Calculated properties

monoclinic TiHf2N2(010) slab (C2/m, No. 12)
functional: r²SCAN
work function φ: 3.39 eV

Al2Hf5N3 (R-3m), (01-12) surface
functional: r²SCAN
work function φ: 3.52 eV

orthorhombic HgCa2(210) slab (Pnma, No. 62)
functional: r²SCAN
work function φ: 3.08 eV

HfCuGeAs (P4/nmm), (102) surface
functional: r²SCAN
work function φ: 4.17 eV

tetragonal CuZrGe2(112) slab (P4/nmm, No. 129)
functional: r²SCAN
work function φ: 4.46 eV

orthorhombic Cu4Y3Si4(114) slab (Immm, No. 71)
functional: r²SCAN
work function φ: 3.89 eV

FeNi4Zn3 (P4/mmm), (110) surface
functional: r²SCAN
work function φ: 4.63 eV

tetragonal Al2Ga2La(112) slab (I4/mmm, No. 139)
functional: r²SCAN
work function φ: 3.91 eV

rhombohedral Al2Nb5C3(01-12) slab (R-3m, No. 166)
functional: r²SCAN
work function φ: 3.99 eV

full-Heusler GaFeCo2(210) slab
functional: r²SCAN
work function φ: 4.28 eV

tetragonal Ga6IrBa(201) slab (P4/mmm, No. 123)
functional: r²SCAN
work function φ: 3.45 eV

rhombohedral Ti3N2(11-26) slab (R-3c, No. 167)
functional: r²SCAN
work function φ: 3.20 eV

tetragonal CuHfGe2(112) slab (P4/nmm, No. 129)
functional: r²SCAN
work function φ: 4.56 eV

cubic cobalt metal(111) slab (Fm-3m, No. 225)
functional: r²SCAN
work function φ: 5.10 eV
experiment: Co (fcc, Fm-3m): work function = 5 eV

tetragonal Cu6CaGe2(001) slab (P4/mmm, No. 123)
functional: r²SCAN
work function φ: 2.65 eV

Nb2V (I4/mmm), (103) surface
functional: r²SCAN
work function φ: 4.45 eV

triclinic Cu3Li2(100) slab (P-1, No. 2)
functional: r²SCAN
work function φ: 3.10 eV

tetragonal Mo7Ti(113) slab (P4/mmm, No. 123)
functional: r²SCAN
work function φ: 4.23 eV

monoclinic Ti5N2(112) slab (C2/c, No. 15)
functional: r²SCAN
work function φ: 4.07 eV

tetragonal YPm2Si2(301) slab (P4/mbm, No. 127)
functional: r²SCAN
work function φ: 3.17 eV

hexagonal Mn3Ge(30-31) slab (P63/mmc, No. 194)
functional: r²SCAN
work function φ: 4.26 eV

tetragonal Co4FeMn3(102) slab (P4/mmm, No. 123)
functional: r²SCAN
work function φ: 4.10 eV

orthorhombic Bi2Ca(131) slab (Cmcm, No. 63)
functional: r²SCAN+rVV10
work function φ: 3.96 eV

Ca3Hg2 (P4/mbm), (100) surface
functional: r²SCAN
work function φ: 2.90 eV